Simulation summary

formula	space group	method	magnetic moment [μB/atom]
Hg-Sn compound HgSn₈	No. 166	r²SCAN+rVV10	0.0
lanthanum arsenide La₇As₈	No. 2	r²SCAN+rVV10	0.0
Mn2Ni3Si3	Pbam	r2SCAN	0.0
zirconium molybdenum oxide Zr₂MoO₇	No. 4	r²SCAN+rVV10	0.0
aluminum hafnium vanadium oxide AlHfVO₆	No. 8	r2SCAN	0.0
AlV2O4	Fd-3m	r2SCAN	0.0
manganese silicide Mn₈Si	No. 63	r2SCAN	0.3
barium tungsten fluoride BaWF₈	No. 33	r2SCAN	0.0
B₆₀Ba₉O₂₀	No. 5	r2SCAN	0.0
OSeW	No. 44	r²SCAN+rVV10	0.0
titanium tin oxide Ti₂SnO₅	No. 12	r²SCAN+rVV10	0.0
Mn-Fe-Ni compound Mn₃FeNi₄	No. 139	r2SCAN	2.3